Task: estimate the PET-OMat-S (machine-learned potential) result for the point defect Sc_{Hf} in HfNbZn₂ (space group P4/mmm) (1 in 8).
Answer: substitutional energy -0.04 eV

Task: estimate the DFT-HSE06 result for the (112̄0) surface plane of PbVAsO₆ (space group P312) (7.5 Å film).
Answer: electron affinity χ 4.50 eV

Task: estimate the r2SCAN+rVV10 result for the (110) surface plane of VCo₄Al₅ (space group P4/mmm) (4.0 Å film).
Answer: surface formation energy 2.60 J m-2

Q: What does r2SCAN+rVV10 give for Sc₂FePt (space group P4/mmm) (remark: doubtful)?
A: The average band velocity magnitude at EF is 7.057 10⁵ m/s.

Task: estimate the DFT-PBEsol result for the (110) surface plane of RhPtGe (space group F4̄3m) (8.1 Å film).
Answer: surface formation energy 1.79 J m-2

Q: What does DFT-HSE06 give for the (110) surface plane of Pd₅Ag₃ (space group Fmmm) (9.1 Å film)?
A: The vacuum work function is 4.98 eV.

Task: estimate the DFT-HSE06 result for the (110) surface plane of La₅YAg₄ (space group P4/mmm) (7.9 Å film).
Answer: vacuum work function 2.82 eV

Task: estimate the HSEsol result for a (11-20) film of FrLuSe2 (about 8 Å thick (on the ordered crystal's own axes), with Cs for the outermost Fr).
Answer: calculated VBM–CBM gap 2.88 eV

Q: What does OFR2 give for the (010) surface plane of Sr₂GeO₄ (space group Fddd) (13.0 Å film) (remark: doubtful: it includes the strain energy of another functional's geometry)?
A: The surface formation energy is 1.07 J m-2.

Task: estimate the DFT-r2SCAN result for the (112̄0) surface plane of BaMgCu₂ (space group R3̄m) (9.0 Å film).
Answer: mean density of states in a window of roughly ±0.2 eV centred on EF 0.555 states/eV per atom

Q: What does DFT-HSE06 give for the (010) surface plane of Ag₂HgGeS₃Se (space group Cm) (4.0 Å film)?
A: The calculated minimum direct energy gap is 2.893 eV.

Task: estimate the DFT-r2SCAN result for Ca₂MgCoRh (space group C2/c) (remark: doubtful).
Answer: volume per atom 21.6 Å³ per atom

Task: estimate the SevenNet-l3i5 (machine-learned potential) result for GaAl4NAs4 (space group Cm).
Answer: E_form -0.45 eV/atom

Q: What does DFT-r2SCAN give for WGeSi (space group I4mm)?
A: The mean density of states in a window of roughly ±0.4 eV centred on EF is 0.162 states/eV per atom.

Q: What does DFT-HSE06 give for the neutral point defect Oᵢ in Al₅N₃O₃ (space group Pmm2) (44-atom cell)?
A: The calculated largest Eg near the Fermi energy is 4.957 eV and the calculated energy gap between occupied and unoccupied states is 4.957 eV.

Q: What does r2SCAN+rVV10 give for AgIn₂ (space group Fm3̄m) (remark: doubtful)?
A: The mean density of states in a window of roughly ±0.4 eV centred on EF is 0.331 states/eV per atom.

Q: What does DFT-HSE06 give for the (110) surface plane of Ag₂SiAs₂ (space group I4̄2d) (7.2 Å film)?
A: The ⟨dNN⟩ is 2.440 angstrom, the film thickness t from the outermost nuclear positions is 6.469 angstrom and the smallest interatomic separation is 2.279 angstrom.

Q: What does DFT-HSE06 give for a slab cut parallel to the (112̄0) plane of CuO₂Br (about 9 Å thick (on the ordered crystal's own axes))?
A: The net magnetic moment μ is 0.31 μB per atom.

Task: estimate the DFT-HSE06 result for the (101) surface of BaMg2Bi2 (space group I4/mmm) (8.8 Å film).
Answer: calculated VBM–CBM gap 1.20 eV

Q: What does DFT-HSE06 give for the point defect Tl_{Sn} in LiScPdSn (space group F4̄3m) (1 in 8)?
A: The calculated largest Eg near the Fermi energy is 0.531 eV and the calculated energy gap between occupied and unoccupied states is 0.000 eV.

Q: What does OFR2 give for the neutral point defect Mnᵢ in Mn₄CrO₈ (space group C2/m) (26-atom cell, from the pure elements) (remark: not the ground state; doubtful: it includes the strain energy of another functional's geometry)?
A: The formation enthalpy is -1.51 eV.

Task: estimate the r2SCAN+SOC result for the (100) surface plane of BaAu₂AgGa (space group I4̄m2) (6.7 Å film).
Answer: mean density of states in a window of roughly ±0.2 eV centred on EF 0.382 states/eV per atom

Q: What does TM give for SrMg₅In₂ (space group Immm)?
A: The mean density of states in a window of roughly ±0.2 eV centred on EF is 0.400 states/eV per atom.

Task: estimate the DFT-PBEsol result for Ti₈Nb (space group I4/mmm).
Answer: stiffness matrix element C33 131.2 GPa, stiffness matrix element C44 57.79 GPa, VRH Poisson's ratio 0.392, polycrystalline longitudinal elastic wave velocity vl 5.527 km/s, transverse acoustic velocity vT in polycrystalline form 2.332 km/s and Debye temperature from elastic wave velocities 306.7 K

Task: estimate the DFT-r2SCAN result for the point defect Se_{Te} (site 3 of 4) in Mo₃VTe₈ (space group P6̄m2) (1 in 24) (remark: doubtful: it includes the strain energy of another functional's geometry).
Answer: substitutional energy -0.56 eV

Q: What does HSEsol give for a nanosheet of NbS₂ (space group P6̄m2) (3 layers)?
A: The calculated VBM–CBM gap is 0.00 eV.
Measurements on bulk NbS2 (2H, P63/mmc) find a band gap of 0 eV (a metal, no gap).

Task: estimate the WC result for the point defect Sb_{Pb} (site 7 of 9) in Pb₅Ge₃O₁₁ (space group P3) (1 in 15).
Answer: net magnetic moment of the simulation cell (spin only) 0.997 μ_B and maximum local spin moment 0.037 μ_B

Q: What does DFT-PBEsol give for the (010) surface plane of Cd₂ZnS₂Te (space group Imm2) (8.4 Å film)?
A: The calculated VBM–CBM gap is 0.93 eV.

Q: What does GFN1-xTB (tight binding) give for the neutral point defect V_{S} (next to 1 Mo and 2 W) in ordered W₀.₂₅Mo₀.₇₅S₀.₅Se₁.₅ (space group Pm) (24-atom cell) (remark: doubtful: it relaxed to a cell whose proportions differ from the given one's by over 8%)?
A: The calculated largest Eg near the Fermi energy is 0.418 eV and the calculated energy gap between occupied and unoccupied states is 0.418 eV.

Q: What does DFT (LDA) give for the (101) surface plane of Ti₄IrRh (space group P4/mmm) (8.7 Å film)?
A: The mean density of states in a window of roughly ±0.2 eV centred on EF is 0.903 states/eV per atom.

Task: estimate the rMS-RPBEl result for a nanosheet of ZrSnS₃Se (space group Pmn2₁) (2 layers) (remark: doubtful).
Answer: electron affinity χ 5.89 eV

Task: estimate the DFT (LDA) result for the neutral point defect V_{Nb} (site 1 of 2) in TiNb₂WAl₁₂ (space group Cmm2) (48-atom cell, from the pure elements) (remark: doubtful: it includes the strain energy of another functional's geometry).
Answer: formation enthalpy 2.61 eV